DFT results

Al5P3As2 (C2), on the lattice of Ga5P3As2 by LDA => computed smallest direct gap 1.764 eV
triclinic CdGe<sub>2</sub>O<sub>5</sub> (P-1) by HSE => computed smallest direct gap 3.705 eV
C18H12N4 (P-1), at 2 GPa by LDA => computed smallest direct gap 1.363 eV
trigonal ordered Cd<sub>0.75</sub>Zn<sub>0.25</sub>S<sub>0.75</sub>Te<sub>0.25</sub> (P3m1), at 4 GPa by r²SCAN0 => computed smallest direct gap 1.622 eV